Computed values

Crystal & Space group & Theory & Result \\
\hline
Sr3InTi2O9 & P-3m1 & r²SCAN & ε2^inter(0.5 eV) 4.6; ε2^inter(0.75 eV) 2.1; ε2^inter(1 eV) 0.79; ε2^inter(1.25 eV) 0.20; ε2^inter(1.5 eV) 0.10; ε2^inter(2 eV) 0.07 \\
antiperovskite Mn3RhN & Pm-3m, no. 221 & r²SCAN & ε2^inter(3 eV) 17; ε2^inter(5 eV) 6.8 \\
SrCa3Pd & Pm-3m & r²SCAN & ε2^inter(3 eV) 2.5; ε2^inter(5 eV) 2.4 \\
Ti4InC3 & P63/mmc & r²SCAN & ε2^inter(0.5 eV) 40; ε2^inter(0.75 eV) 28; ε2^inter(1 eV) 21; ε2^inter(1.25 eV) 21; ε2^inter(1.5 eV) 25; ε2^inter(2 eV) 22 \\
intermetallic La3Ru2Ga4 & C2/m, no. 12 & r²SCAN & ε2^inter(0.5 eV) 71; ε2^inter(0.75 eV) 48; ε2^inter(1 eV) 37; ε2^inter(1.25 eV) 28; ε2^inter(1.5 eV) 24; ε2^inter(2 eV) 19 \\
HfAu8Zn2 & C2/m & r²SCAN & ε2^inter(3 eV) 13; ε2^inter(5 eV) 6.0 \\
scandium rhodium silicide (ScRh2Si2) & I4/mmm, no. 139 & r²SCAN & ε2^inter(0.5 eV) 43; ε2^inter(0.75 eV) 35; ε2^inter(1 eV) 32; ε2^inter(1.25 eV) 25; ε2^inter(1.5 eV) 22; ε2^inter(2 eV) 19 \\
Nb6Ru2Al & C2/m & r²SCAN & ε2^inter(0.5 eV) 95; ε2^inter(0.75 eV) 68; ε2^inter(1 eV) 57; ε2^inter(1.25 eV) 50; ε2^inter(1.5 eV) 45; ε2^inter(2 eV) 33 \\
BaAgO2 & P4/mmm & r²SCAN & ε2^inter(0.5 eV) 0.00; ε2^inter(0.75 eV) 0.02; ε2^inter(1 eV) 0.18; ε2^inter(1.25 eV) 0.58; ε2^inter(1.5 eV) 0.73; ε2^inter(2 eV) 0.80 \\
scandium zinc nitride (Sc3ZnN) & Pm-3m, no. 221 & r²SCAN & ε2^inter(0.5 eV) 25; ε2^inter(0.75 eV) 19; ε2^inter(1 eV) 16; ε2^inter(1.25 eV) 16; ε2^inter(1.5 eV) 12; ε2^inter(2 eV) 21 \\
intermetallic GdZn2 & Imma, no. 74 & r²SCAN & ε2^inter(3 eV) 8.9; ε2^inter(5 eV) 8.5 \\
yttrium cobalt iridium silicide (Y2CoIrSi4) & Amm2, no. 38 & r²SCAN & ε2^inter(3 eV) 11; ε2^inter(5 eV) 9.0 \\
strontium rhodium germanide (Sr2Rh3Ge) & R-3m, no. 166 & r²SCAN & ε2^inter(0.5 eV) 38; ε2^inter(0.75 eV) 39; ε2^inter(1 eV) 27; ε2^inter(1.25 eV) 30; ε2^inter(1.5 eV) 31; ε2^inter(2 eV) 19 \\
La4Pd3Bi8 & P-4m2 & r2SCAN+rVV10 & ε2^inter(3 eV) 12; ε2^inter(5 eV) 7.5 \\
Ti3SnO & Pm-3m & r²SCAN & ε2^inter(0.5 eV) 33; ε2^inter(0.75 eV) 29; ε2^inter(1 eV) 30; ε2^inter(1.25 eV) 32; ε2^inter(1.5 eV) 40; ε2^inter(2 eV) 17 \\
intermetallic BaPt6Al12 & R-3m, no. 166 & r²SCAN & ε2^inter(0.5 eV) 39; ε2^inter(0.75 eV) 33; ε2^inter(1 eV) 37; ε2^inter(1.25 eV) 32; ε2^inter(1.5 eV) 31; ε2^inter(2 eV) 24 \\
intermetallic Ti3MoZn2 & P4/mmm, no. 123 & r²SCAN & ε2^inter(3 eV) 15; ε2^inter(5 eV) 8.4 \\
Y5Au4In & P4/mmm & r²SCAN & ε2^inter(3 eV) 9.6; ε2^inter(5 eV) 5.9 \\
Mg5Au4Ga & P4/mmm & r²SCAN & ε2^inter(0.5 eV) 72; ε2^inter(0.75 eV) 35; ε2^inter(1 eV) 50; ε2^inter(1.25 eV) 29; ε2^inter(1.5 eV) 27; ε2^inter(2 eV) 10 \\
intermetallic Ca3Cu2Zn4 & C2/m, no. 12 & r²SCAN & ε2^inter(0.5 eV) 101; ε2^inter(0.75 eV) 48; ε2^inter(1 eV) 27; ε2^inter(1.25 eV) 21; ε2^inter(1.5 eV) 19; ε2^inter(2 eV) 11 \\
intermetallic CoNi2Ga4 & I4/mmm, no. 139 & r²SCAN & ε2^inter(3 eV) 9.5; ε2^inter(5 eV) 12 \\
intermetallic CaPtIn4 & Cmcm, no. 63 & r²SCAN & ε2^inter(3 eV) 11; ε2^inter(5 eV) 4.5 \\
Sc8P3NSe4 & R-3m & r²SCAN & ε2^inter(0.5 eV) 20; ε2^inter(0.75 eV) 9.9; ε2^inter(1 eV) 5.5; ε2^inter(1.25 eV) 5.2; ε2^inter(1.5 eV) 5.0; ε2^inter(2 eV) 6.2 \\
intermetallic Ba2Au6ZnBi & C2/m, no. 12 & r²SCAN & ε2^inter(0.5 eV) 59; ε2^inter(0.75 eV) 37; ε2^inter(1 eV) 28; ε2^inter(1.25 eV) 31; ε2^inter(1.5 eV) 28; ε2^inter(2 eV) 14 \\
AuSn5As4 & I4/mmm & r²SCAN & ε2^inter(3 eV) 13; ε2^inter(5 eV) 3.0 \\
Ni2AgIn2 & P4/mbm & r²SCAN & ε2^inter(0.5 eV) 45; ε2^inter(0.75 eV) 22; ε2^inter(1 eV) 12; ε2^inter(1.25 eV) 12; ε2^inter(1.5 eV) 15; ε2^inter(2 eV) 21 \\
intermetallic PtAu2Bi6 & P-31m, no. 162 & r2SCAN+rVV10 & ε2^inter(3 eV) 12; ε2^inter(5 eV) 4.8 \\
intermetallic HfZn3 & R-3m, no. 166 & r²SCAN & ε2^inter(3 eV) 12; ε2^inter(5 eV) 11 \\
zirconium zinc aluminum germanide (Zr3ZnAl3Ge2) & P-62m, no. 189 & r²SCAN & ε2^inter(0.5 eV) 28; ε2^inter(0.75 eV) 26; ε2^inter(1 eV) 28; ε2^inter(1.25 eV) 27; ε2^inter(1.5 eV) 27; ε2^inter(2 eV) 23 \\
Rh5SnGe & P4/mmm & r²SCAN & ε2^inter(0.5 eV) 94; ε2^inter(0.75 eV) 71; ε2^inter(1 eV) 46; ε2^inter(1.25 eV) 39; ε2^inter(1.5 eV) 28; ε2^inter(2 eV) 21 \\
intermetallic LiPd3Al & Cmcm, no. 63 & r²SCAN & ε2^inter(0.5 eV) 27; ε2^inter(0.75 eV) 31; ε2^inter(1 eV) 31; ε2^inter(1.25 eV) 23; ε2^inter(1.5 eV) 18; ε2^inter(2 eV) 12 \\
Sr2Pt4CuGe3 & P-4m2 & r²SCAN & ε2^inter(3 eV) 9.2; ε2^inter(5 eV) 5.5 \\